Simulation summary

Within r²SCAN+rVV10, the reaction Zr(NEtMe)4 → Zr(NEtMe)3* + NEtMe* (dissociative adsorption) on bare α-Al2O3(0001) (1.37 nm² surface cell) (remark: charges from the smooth valence density) is found to have a Bader partial charge q of the O reaction center in the transition state of -1.62 e, a Bader partial charge q of the Al reaction center in the transition state of 2.46 e, a Bader partial charge q of the Zr reaction center in the transition state of 2.47 e and a Bader partial charge q of the N reaction center in the transition state of -1.42 e.